TaNbW5Mo in R3m, neutral W monovacancy (next to 1 Mo, 1 Nb, 3 Ta and 9 W), 32-atom supercell, referenced to the pure elements by optB88-vdW (remark: doubtful: it includes the strain energy of another functional's geometry) -> defect formation enthalpy ΔHf 3.37 eV
Pd3AuInSn in P3m1, neutral Pd monovacancy (next to 3 Au, 2 In, 3 Pd and 3 Sn), 36-atom supercell, referenced to the pure elements by DFT (r2SCAN) (remark: doubtful: it includes the strain energy of another functional's geometry) -> defect formation enthalpy ΔHf 0.82 eV
MoTiSe2Te2 in P3m1, neutral Te-on-Se antisite (next to 3 Mo), 24-atom supercell, referenced to the pure elements by optB88-vdW (remark: doubtful: it includes the strain energy of another functional's geometry) -> defect formation enthalpy ΔHf 0.67 eV
delta-titanium nitride, neutral N self-interstitial, 32-atom host supercell, N-rich regime by AM05 (remark: doubtful: it includes the strain energy of another functional's geometry) -> defect formation enthalpy ΔHf 4.05 eV
CoNiSi4 in P4/mmm, neutral Co monovacancy, 24-atom supercell, referenced to the pure elements by PET-OMat-S (machine-learned potential) -> defect formation enthalpy ΔHf 2.96 eV
SnCdSeTe in R3m, neutral Sn-on-Se antisite, 28-atom cell, from the pure elements by r2SCAN+SOC (remark: doubtful: it includes the strain energy of another functional's geometry) -> defect formation enthalpy ΔHf 1.51 eV
CdHg3Te4 in Pmm2, neutral Te self-interstitial, 32-atom supercell, referenced to the pure elements by PET-OMAD-S (machine-learned potential) -> defect formation enthalpy ΔHf 1.19 eV
ZrTiN2 in Cmmm, neutral Ti vacancy (site 2 of 2), 32-atom cell, from the pure elements by PET-MAD-S 1.6 (machine-learned potential) -> defect formation enthalpy ΔHf 3.13 eV
AuAg3Cu8Sn4 in Cm, neutral Ag-on-Cu antisite (site 6 of 6), 32-atom supercell, referenced to the pure elements by DFT (r2SCAN) -> defect formation enthalpy ΔHf 0.19 eV
Ga2PAs in Pm, neutral interstitial Cu, 24-atom supercell, referenced to the pure elements by DFT (PBEsol) -> defect formation enthalpy ΔHf 1.84 eV
Cd5ZnSSe5 in Pm, neutral Cd monovacancy (site 5 of 5), 24-atom supercell, referenced to the pure elements by DFT (PBE) -> defect formation enthalpy ΔHf 3.27 eV
HfSeTe, neutral Hf monovacancy in a sheet, supercell of 36 atoms at an in-plane biaxial strain of +4.8%, chemical potentials of the pure elements by WC (remark: doubtful: it includes the strain energy of another functional's geometry) -> defect formation enthalpy ΔHf 5.15 eV